Q: What does HSE06 give for a B–B defect pair (BSi–BSi) in low quartz (silica) (q = -1, S = 1/2, approximately C1 symmetry)?
A: The total net spin on boron atoms is -0.02 electrons, the total net spin on oxygen atoms is 1.02 electrons and the total net spin on silicon atoms is 0.00 electrons.

Q: What does PBEsol on HSE06 geometries give for a H interstitial (H_i) in h-boron nitride (P6_3/mmc) (q = 0, S = 1/2, nearly C_3v, lattice parameters fixed at experimental values) (remark: this charge is never the stable one)?
A: The total net spin on boron atoms is 0.13 electrons, the total net spin on hydrogen atoms is 0.39 electrons and the total net spin on nitrogen atoms is 0.49 electrons.